Task: estimate the revPBE result for CsCl-type ruthenium monosilicide (at the lattice parameters of RuAl).
Answer: electronic DOS in a window of about ±0.2 eV centered on the Fermi energy 0.158 states/eV per atom

Task: estimate the LDA result for InGa$_4$N$_4$Sb in R3m.
Answer: electronic DOS in a window of about ±0.2 eV centered on the Fermi energy 0.109 states/eV per atom